According to DFT-r2SCAN, orthorhombic FeSr2BaO5 [#71] (opposite spins on successive (110) layers) has a highest spin moment of any atom of 3.379 μB.

According to DFT-r2SCAN, triclinic MnGe2O5 [#2] (same cell size and shape as HgGe2O5) has a highest spin moment of any atom of 4.566 μB.

According to HISS, La2NiAlO6 [R-3] (spins alternating (10-10) planes) has a highest spin moment of any atom of 0.916 μB.

According to DFT (LDA), tetragonal Co2Ti [#141] (remark: doubtful) has a highest spin moment of any atom of 0.001 μB.

According to DFT-HSE06, IrF4 [Fdd2] has a highest spin moment of any atom of 0.737 μB.

According to r2SCAN+rVV10, trigonal Cr2MnO8 [#147] (uud state) has a highest spin moment of any atom of 2.685 μB and an energy difference ΔE with respect to the FM-initialised solution of 5.476 meV per Mn atom.

At the WC level, rhombohedral NiCrF6 [#148] shows a highest spin moment of any atom of 1.924 μB.

At the DFT-HSE06 level, tetragonal CrBaS2 [#129] shows a highest spin moment of any atom of 3.551 μB.